Calculated properties

transition-state theory on PBEsol predicts that a single Mg adatom at a close-packed step of Nb(110) (remark: the same calculation in r2SCAN+rVV10 missed its lab check on barriers) has a per-path rate constant for hopping along the foot of the step at 25 °C of 1e+10 s⁻¹, a per-path rate constant for hopping along the foot of the step at 100 °C of 3e+10 s⁻¹ and a per-path rate constant for hopping along the foot of the step at 250 °C of 1.1e+11 s⁻¹.
rev-vdW-DF2 predicts that an ordered monolayer of the sulfonic acid C18H38O3S (R-SO3H → RSO3* + ½ H2, R = octadecyl) on clean Ir(111) (Γ = 5.24 molecules nm⁻², 1/cell) (remark: this kind of calculation missed its lab check) has a film thickness from the topmost atom of the uncoated substrate to the topmost atom of the monolayer, ignoring hydrogen of 24.5 Å.
PBEsol on HSE06 geometries gives the Au_Mg defect in cubic MgO (space group Fm3̄m) (charge 0, spin 1/2, about D4h symmetry, nucleus: O with 5 Mg at 1.93 to 2.10 Å and 1 Au at 2.36 Å, 2.36 Å from the atom with the most spin, mean of 2 alike) an isotropic hyperfine interaction with the oxygen-17 nucleus of 6.26 MHz, an anisotropic ¹⁷O hyperfine coupling constant b (A∥ = a + 2b) of 0.62 MHz, a ¹⁷O quadrupolar coupling constant CQ of -0.05 MHz and a net unpaired spin inside the atomic Voronoi polyhedron of -0.009 electrons.
optB88-vdW//rev-vdW-DF2 predicts that SiClN(C(CH₃)(NCH(CH₃)₂))(CH(CH₃)₂)* → SiN(C(CH₃)(NCH(CH₃)₂))(CH(CH₃)₂)* + Cl* on Ni/Si-terminated NiSi(010) (axes b < a < c) (remark: the same calculation in rev-vdW-DF2 missed its lab check) has an intrinsic activation energy of the surface step, from the adsorbed reactant of 0.58 eV.